Formula	Symmetry	Case	Method	Calculated occupied-unoccupied gap [eV]
PbHfO3 (lead hafnium oxide)	Ima2, no. 46	neutral missing Pb atom (VPb), 30 atoms per supercell	HSE06 hybrid DFT	2.065